First-principles data

## a free-standing (001) film of 6 cation layers cut from polar orthorhombic (Pca21) Hf0.5Zr0.5O2, polar axis c, Hf and Zr in alternate planes, with 4 H2O taken up on each face and 1 × (H⁺ taken off on the positive face and H⁺ added on the negative face) per 26 Å² cell
HSE06 on r2SCAN+rVV10 geometries results
remark: this method missed its lab check; some molecules are loosely bound and turn easily; sensitive to the arrangement of H; the k-mesh can miss a band edge
ionization energy (IE) from the bulk VBM at the face with positive polarization charge: 7.38 eV
IE from the bulk valence band edge (P⁻ face): 7.43 eV

## reaction of adsorbed MoCl5 with adsorbed B to give adsorbed MoCl4 and adsorbed BCl on Mo(110) pre-covered with 23.2 B atoms per nm², surface cell area 1.12 nm²
RPBE//rev-vdW-DF2 results
remark: an adsorbed state may be short-lived; the barrier may be too low, as DFT didn't follow the whole path; DFT didn't follow the whole path
Ea of the reverse step, with the products adsorbed apart as the reference: 2.95 eV

## formation of the GeH2⁻ product ion from gas-phase GeH2(CF3)⁻ by CF3 loss
ωB97M-V//ωB97X-D3(BJ) results
remark: not checked against measurements
dissociation energy D_0: 3.52 eV

## amorphous In2O3, O atom (neighbours In at 2.02 Å (which has 4 O), In at 2.06 Å (6 O), In at 2.10 Å (5 O); 2.45 Å from the defect) at an O vacancy holding one H (charge +1; as H on metal; the missing O was bonded to 4 In; nearest metals In at 2.0 Å, In at 2.5 Å, In at 2.6 Å, In at 3.0 Å and In at 3.7 Å)
HSE06 ΔSCF on r2SCAN geometries results
remark: not checked against measurements; a learned potential made the glass; without the cell's charged background, about 0.2 eV higher per unit of positive charge
O 1s chemical shift in binding energy, referenced to the average of all O sites in the defect-free film: 0.37 eV

## Al3Sc(111) slab with one Ag atom substituted at the Sc site 0.2 Å below its Al/Sc-terminated surface
r2SCAN+rVV10 on rescaled rev-vdW-DF2 geometries results
remark: the same calculation in rev-vdW-DF2 missed its lab check on pure metals
E_f(Ag_Sc) with respect to solid Ag and Sc: 1.96 eV
energy of segregation from the corresponding site 4.9 Å deep to this site (negative if favorable): -1.01 eV

## 5-layer stack of MoS2 in AbA BcB CbC BaB AcA stacking, atomic planes listed from the bottom, A/B/C for anions and a/b/c for cations
rev-vdW-DF2 results
remark: not checked against measurements
lattice constant a (taken from the isolated layer and kept fixed): 3.163 angstrom
Eb per interface: 22.69 meV/Å^2
electrostatic potential step Δφ across the slab (vacuum above minus below): -188.9 mV
perpendicular 2D polarization P⊥ (positive from bottom to top): -1.673 pC/m

## RuCp2 adsorbed on amorphous SiO2 with 4.1 OH per nm², molecular adsorbate, areal density 0.69 nm⁻²
HSE06-D3//r2SCAN+rVV10 results
remark: the same calculation in r2SCAN+rVV10 missed its lab check; one small patch, and a learned potential made the glass; the surface is metastable, as it has a lower form
Ead (negative values indicate attraction to the surface): -1.04 eV

## Ni2Si (dinickel silicide) (Pnma, orthorhombic), free-standing [010] nanowire (d = 0.57 nm), 9 atoms per unit cell, composition Ni6Si3
PBEsol on rescaled r2SCAN geometries results
electronic density of states at the Fermi energy, N(EF): 0.569 states/(eV atom)

## S vacancy in free-standing puckered monolayer SnS
hybrid DFT (HSE06) results
remark: an unsure charge correction; such values missed their lab check
charge-state transition level (2+/+) referenced to the VBM: 0.73 eV
charge-state transition level (2+/+) under the CBM: 1.50 eV
defect level ε(+2/+1) with respect to the vacuum level: -4.48 eV
charge-state transition level (-/2-) referenced to the VBM: 2.03 eV
charge-state transition level (-/2-) under the CBM: 0.21 eV
defect level ε(-1/-2) with respect to the vacuum level: -3.19 eV

## Ni on free-standing pristine graphene under +4% biaxial strain (tensile)
rev-vdW-DF2 on r2SCAN+rVV10 geometries results
remark: the same calculation in r2SCAN+rVV10 missed its lab check
adsorption energy at the most stable site, relative to the isolated atom (positive = bound): 1.94 eV
energy at the top of the pass-through barrier, relative to the atom far from the sheet: 3.14 eV

## gaseous NbO(NH2)3, name: triamidooxoniobium
PBE0-D3(BJ)//ωB97X-D3(BJ) results
remark: not checked against measurements
anion VDE: 1.00 eV

## aniline adsorbed on Si(100)-(2×1), with one Cl on each dimer atom, molecular adsorbate, areal density 0.85 nm⁻²
ωB97M-V//r2SCAN+rVV10 results
remark: not checked against measurements
Ead (negative values indicate attraction to the surface): -0.41 eV

## SiH2Cl2/GaN(0001) with OH and H2O on the top-layer Ga atoms in a 3:1 ratio, molecular adsorbate, areal density 0.95 nm⁻²
r2SCAN+rVV10 results
remark: the slab has an unscreened polarization field; the surface is metastable, as it has a lower form; at best metastable, as a reacted form is lower in r2SCAN+rVV10; a bond of the surface opens
deformation energy of the surface: 1.53 eV
deformation energy of the adsorbate: 2.12 eV
ΔE_int of the deformed adsorbate and slab: -4.34 eV
nonlocal correlation contribution to the adsorption energy (dispersion): -0.42 eV
ΔZPVE upon adsorption: 0.08 eV
highest-frequency harmonic mode of the adsorbate: 2221 cm-1

## the aqueous cleavage of the Si-N bond of Si(NHSiH3)2F-NHSiH3 (a cluster model of silicon nitride) by water (helped by HF), 3 further explicit waters, etchant at 1 mol/L, associative path
r2SCAN-D4/SMD//B3LYP-D4 results
remark: this method missed its lab check
ΔG(TS3, Si–N cleavage) vs. separated reactants at 25 °C: 26.2 kJ/mol
free energy of the product complex with respect to the isolated reactants at 25 °C: -18.4 kJ/mol

## bilayer of α-In2Se3 (fourfold side up) on α-In2Se3 (fourfold side down) in AbBcA AcBbA stacking, with -1% biaxial strain applied, stacking notation starts at the bottom, capitals mark anions
DFT (LDA) results
remark: not checked against measurements; a layer's own planes slip at some shifts, so it may keep its form only by symmetry
total energy relative to the AbBcA BaCcB stacking: 95.25 meV per unit cell
vertical distance between the nearest atomic planes of adjacent layers: 3.719 angstrom

## SiI3OH* → SiI3* + OH* on Si-terminated tetragonal WSi2(112)
r2SCAN+rVV10//rev-vdW-DF2 results
remark: the same calculation in rev-vdW-DF2 missed its lab check; a lower path, on which other bonds change too, may exist; only an estimate, as no saddle converged; further bonds break past the saddle
activation barrier relative to the adsorbed reactant: 0.46 eV
Ea,app (from the gas-phase reactant): -0.44 eV